Computed values

When polar orthorhombic (Pca21) ZrO2 with Ba on 3.12% of the cation sites and compensating vacancies on 1.56% of the O sites ((111) layer biaxially strained by +2%, one Zr31BaO63 quasirandom cell, no configurational averaging) is calculated with r2SCAN+rVV10, the effective number of nearest neighbors of Ba is 7.0, the mean interatomic distance from Ba to its bonded neighbors is 2.613 Å, the effective number of nearest neighbors of Zr is 6.5, the mean interatomic distance from Zr to its bonded neighbors is 2.150 Å, the effective number of nearest neighbors of O is 3.3 and the mean interatomic distance from O to its bonded neighbors is 2.151 Å. We ran r2SCAN+rVV10 on Ba-substituted anatase TiO2 with 1 Ba on the Ti sublattice and 1 vacancy on the O sublattice per 16 f.u. (lowest-energy configuration found, zero stress, space group P1) (remark: not checked against measurements; the anatase cell is partly reconstructed) and found that its effective number of neighbours coordinating barium is 6.6, its maximum displacement of barium atoms from their ideal sites is 1.31 Å and its maximum displacement of oxygen atoms from their ideal sites is 0.60 Å.